Computed values

| Compound | Symmetry | Case | Theory | Remark | Result |
|---|---|---|---|---|---|
| FeNiB₂ | I-4m2 | neutral V_Fe, vs. pure elements, 32 atoms/cell | PBEsol | - | defect formation energy 1.88 eV |
| CoFe | Pm-3m | (110) face, film thickness 15.4 Å | EAM (force field) | - | specific surface energy 1.75 J/m² |
| Sc₂AsPO₈ | I-4m2 | - | PBEsol | - | harmonic average of the effective mass of holes over crystal directions 3.043 mₑ; Hill-averaged shear modulus GH 75.59 GPa; aggregate Young's modulus Y (VRH) 195.9 GPa; frequency of the highest optical mode at Γ in the computed cell 1029 cm^-1; ΔE_mix vs. I41/amd ScPO₄ and I41/amd ScAsO₄ 6.302 meV per atom; isotropic Poisson ratio (VRH) 0.296 |
| ordered HfSnS₁.₅Se₂.₅ | Cm | 2D sheet, layer count 1 | rev-vdW-DF2 | - | conduction-band effective mass 0.61 mₑ |
| ordered Mg₀.₇₅Zn₀.₂₅O | R-3m | (11-20) face, film thickness 4.5 Å | HSEsol | - | computed smallest direct gap 2.103 eV |
| CoCl₂ | - | neutral V_Co in a sheet, 36 atoms per supercell | PBE | - | electron affinity 6.54 eV |
| HfSeTe | P3m1 | 2D sheet, layer count 3 | PBE | doubtful | vacuum work function 4.83 eV |
| BaYbPBr | R3m | - | PET-OMat-S (machine-learned potential) | doubtful: it relaxed to a cell whose proportions differ from the given one's by over 8% | Hill-averaged shear modulus GH 17.42 GPa; aggregate Young's modulus Y (VRH) 44.60 GPa; elastic constant C11 68.23 GPa; elastic constant C12 21.07 GPa; elastic constant C13 24.10 GPa; elastic constant C33 38.92 GPa |
| ordered Ga₀.₆Al₀.₄As₀.₈Sb₀.₂ | Imm2 | - | PBEsol | - | harmonic average of the effective mass of holes over crystal directions 0.089 mₑ |
| KHgAs | P63/mmc | Sn substituting for As, 5.56% Sn | PBEsol | - | a 4.534 Å; c 10.03 Å; average bond length at the dopant site (3 nearest neighbors) 2.698 Å; relative change in volume per atom 1.264 % |
| ordered In₀.₅Ga₀.₅S₀.₅Se₀.₅ | R3m | 2D sheet, layer count 2 | HSE06@PBE | doubtful | electron affinity 4.62 eV |
| InGa₂SbAs₂ | P3m1 | (11-20) face, film thickness 8.6 Å | HSE06 | - | computed E_gap 1.45 eV |